First-principles data

According to RPBE on r2SCAN geometries, dissolved Fe in Al in Fm-3m (remark: the same calculation in r2SCAN missed its lab check on differences between solutes) has a Q$_{vac}$ (equilibrium, from the most stable site) of 1.73 eV.